Computed values

Ba2AlH7 (space group C2/c)
functional: r2SCAN meta-GGA
hole band mass in a direction inclined at 11° to [001]: 1.3 mₑ
effective hole mass parallel to b: 1.4 mₑ
hole eff. mass (11° from bc-plane normal): 5.9 mₑ

BaGaIO6 (space group P312)
functional: r2SCAN meta-GGA
mh (∥ ab): 5.7 mₑ
hole effective mass along the c axis: 3.4 mₑ

NaLuTe2 (space group R-3m)
functional: r²SCAN+rVV10
mh (∥ ab): 0.34 mₑ
hole effective mass along the c axis: 2.7 mₑ

CsRb2Au3 (space group P4/mmm)
functional: r2SCAN meta-GGA
mh (∥ ab): 0.21 mₑ
hole effective mass along the c axis: 0.20 mₑ

Ag2PbSnF8 (space group P2/m)
functional: r2SCAN meta-GGA
effective hole mass parallel to b: 3.4 mₑ
hole effective mass along the c axis: 13 mₑ

BaAl2O(BO3)2 (space group R32)
functional: r2SCAN meta-GGA
mh (∥ ab): 13 mₑ
hole effective mass along the c axis: 4.0 mₑ

CsTlRuO4 (space group I-4)
functional: r²SCAN+rVV10
mh (∥ ab): 8.6 mₑ
hole effective mass along the c axis: 37 mₑ

Sn3Te2Cl2 (space group C2/m)
functional: r²SCAN+rVV10
effective mass of holes at an angle of 29° to [101]: 0.077 mₑ
effective hole mass parallel to b: 0.90 mₑ
effective mass of holes at an angle of 17° to [10−1]: 1.0 mₑ

ScBr4 (space group C2/m)
functional: r²SCAN+rVV10
effective mass of holes at an angle of 4° to [10−1]: 2.2 mₑ
effective mass of holes at an angle of 24° to [101]: 11 mₑ
effective hole mass parallel to b: 48 mₑ

NaTaO2 (space group P63/mmc)
functional: r2SCAN meta-GGA
mh (∥ ab): 0.63 mₑ
hole effective mass along the c axis: 0.99 mₑ

CaBi2TcO6 (space group P21/c)
functional: r2SCAN meta-GGA
effective hole mass parallel to b: 1.2 mₑ
effective mass of holes at an angle of 20° to [101]: 3.5 mₑ
effective mass of holes at an angle of 16° to [10−1]: 3.9 mₑ

BiFeO3 (space group R-3c)
functional: r²SCAN+U
mh (∥ ab): 1.3 mₑ
hole effective mass along the c axis: 4.4 mₑ

SrHAsO4 (space group P2/c)
functional: r2SCAN meta-GGA
effective mass of holes at an angle of 4° to [10−1]: 1.9 mₑ
effective mass of holes at an angle of 7° to [101]: 13 mₑ
effective hole mass parallel to b: 14 mₑ

YCuMo2O8 (space group P1)
functional: r2SCAN meta-GGA
mh* (18° from b): 2.4 mₑ
hole eff. mass (9° from bc-plane normal): 3.8 mₑ
hole band mass in a direction inclined at 9° to [001]: 7.0 mₑ

K3Mo2Cl9 (space group P63/m)
functional: r²SCAN+U+rVV10
mh (∥ ab): 5.3 mₑ
hole effective mass along the c axis: 22 mₑ

NaTlCaBr4 (space group Imma)
functional: r²SCAN+rVV10
hole effective mass along [100]: 0.90 mₑ
effective hole mass parallel to b: 0.98 mₑ
hole effective mass along the c axis: 43 mₑ

Ba3Nb6Si4O26 (space group P-62m)
functional: r2SCAN meta-GGA
mh (∥ ab): 20 mₑ
hole effective mass along the c axis: 3.6 mₑ

Li3CeBi2 (space group P-3m1)
functional: r2SCAN meta-GGA
mh (∥ ab): 1.5 mₑ
hole effective mass along the c axis: 0.27 mₑ

C7H5NO5 (space group P-1)
functional: r²SCAN+rVV10
hole effective mass at 14° from the a axis: 2.6 mₑ
mh* (18° from b): 5.0 mₑ
effective mass of holes at an angle of 14° to [11−1]: 9.8 mₑ

InGeWO6 (space group P42nm)
functional: r²SCAN+U
mh (∥ ab): 3.5 mₑ
hole effective mass along the c axis: 6.7 mₑ

Cs3Tl3PbCl8 (space group R-3m)
functional: r²SCAN+rVV10
mh (∥ ab): 5.6 mₑ
hole effective mass along the c axis: 8.2 mₑ

C10H16Cl2N2O4 (space group P21/c)
functional: r²SCAN+rVV10
hole effective mass along the c axis: 5.3 mₑ
effective hole mass parallel to b: 7.5 mₑ

ThOS (space group P4/nmm)
functional: r2SCAN meta-GGA
mh (∥ ab): 0.80 mₑ
hole effective mass along the c axis: 0.98 mₑ

wurtzite SiC
functional: r2SCAN meta-GGA
mh (∥ ab): 1.1 mₑ
hole effective mass along the c axis: 1.4 mₑ
observed: SiC (4H, P63mc): hole mass = 0.66 m_e (in the basal plane, uppermost valence band, optically detected cyclotron resonance); SiC (6H, P63mc): hole mass = 1.85 m_e (along c)

Cu6OF11 (space group P1)
functional: r2SCAN meta-GGA
effective mass of holes at an angle of 8° to [110]: 2.0 mₑ
effective mass of holes at an angle of 10° to [1−10]: 15 mₑ

Fr5NbO4F2 (space group Amm2)
functional: r²SCAN+rVV10
hole effective mass along [100]: 1.5 mₑ
effective hole mass parallel to b: 32 mₑ
hole effective mass along the c axis: 48 mₑ

LiMg2TcN4 (space group Pmn21)
functional: r2SCAN meta-GGA
hole effective mass along the c axis: 2.0 mₑ
hole effective mass along [100]: 3.6 mₑ
effective hole mass parallel to b: 4.7 mₑ

Tl2VBr4 (space group Pbam)
functional: r²SCAN+U+rVV10
hole effective mass along [100]: 1.9 mₑ
hole effective mass along the c axis: 2.7 mₑ
effective hole mass parallel to b: 2.9 mₑ

LaAuO2 (space group Immm)
functional: r2SCAN meta-GGA
effective hole mass parallel to b: 0.25 mₑ
hole effective mass along [100]: 1.5 mₑ
hole effective mass along the c axis: 8.4 mₑ

Ba3SeO6 (space group R-3)
functional: r2SCAN meta-GGA
mh (∥ ab): 7.4 mₑ
hole effective mass along the c axis: 5.3 mₑ

Sr3Cr2O8 (space group P-1)
functional: r²SCAN+U
effective mass of holes at an angle of 16° to [10−1]: 4.0 mₑ
effective mass of holes at an angle of 27° to [101]: 4.7 mₑ
mh* (2° from b): 21 mₑ

K3SmAc2Te6 (space group C2/m)
functional: r²SCAN+rVV10
effective mass of holes at an angle of 22° to [101]: 0.58 mₑ
effective hole mass parallel to b: 0.63 mₑ
effective mass of holes at an angle of 19° to [10−1]: 2.2 mₑ